Calculated properties

Calculations on La on Zr's site next to a vacancy of O in monoclinic ZrO2 [P21/c] (charge +2, spin 1/2, on the O site with 3 Zr at a mean 2.09 Å, about C1 symmetry, nucleus: Zr with 7 O at 2.07 to 2.22 Å, 4.37 Å from the atom with the most spin) with r2SCAN on HSE06 geometries (remark: the isotropic part is numerically unsure by about 3 MHz; the isotropic part lacks core polarization; in a test radical the isotropic part was over 25% off the all-electron value) yield an isotropic ⁹¹Zr hyperfine coupling a of -3.86 MHz.